Computed values

HSE03 gives AlGa$_2$InN$_{10}$Sc$_6$ [No. 38] (remark: doubtful: it includes the strain energy of another functional's geometry) a mixing energy relative to Sc$_3$GaAlN$_5$ and Sc$_3$GaInN$_5$ in the I4mm structure of 8.548 meV/atom.